Calculations on HoPt₄ (Cmmm) with phonons alone in r2SCAN, at 300 K yield an electronic mean free path ℓ at T = 300 K calculated with r²SCAN of 7.9 nm.
Calculations on Ni₃PdSi₄ (P2₁/m) with phonons alone in r2SCAN, at 300 K yield an electronic mean free path ℓ at T = 300 K calculated with r²SCAN of 10.1 nm.
With phonons alone in r2SCAN, at 300 K, we obtain for Pt₆B (C2/c) an electronic mean free path ℓ at T = 300 K calculated with r²SCAN of 6.2 nm.
With phonons alone in r2SCAN, at 300 K, we obtain for LiCu₂Se₂ (P4̄m2) an electronic mean free path ℓ at T = 300 K calculated with r²SCAN of 7.1 nm.
Calculations on orthorhombic Ag₃Sn with phonons alone in r2SCAN, at 300 K yield an electronic mean free path ℓ at T = 300 K calculated with r²SCAN of 13.6 nm.
Calculations on MgZnGa2 (P4/mmm) with phonons alone in r2SCAN, at 300 K yield an electronic mean free path ℓ at T = 300 K calculated with r²SCAN of 10.1 nm.
Calculations on HoPtSn (P6̄2m) with phonons alone in r2SCAN, at 300 K yield an electronic mean free path ℓ at T = 300 K calculated with r²SCAN of 11.3 nm.
Calculations on C14 Laves phase KNa₂ with phonons alone in r2SCAN, at 300 K yield an electronic mean free path ℓ at T = 300 K calculated with r²SCAN of 22.9 nm.
With phonons alone in r2SCAN, at 300 K, we obtain for HoCoGe₃ (Cmmm) an electronic mean free path ℓ at T = 300 K calculated with r²SCAN of 3.8 nm.
With phonons alone in r2SCAN, at 300 K, we obtain for Li₂CuGa (F4̄3m) an electronic mean free path ℓ at T = 300 K calculated with r²SCAN of 12.0 nm.
Calculations on Ag3O (P-31m) with phonons alone in r2SCAN, at 300 K yield an electronic mean free path ℓ at T = 300 K calculated with r²SCAN of 13.0 nm.
With phonons alone in r2SCAN, at 300 K, we obtain for LaCoSi₃ (I4mm) an electronic mean free path ℓ at T = 300 K calculated with r²SCAN of 7.0 nm.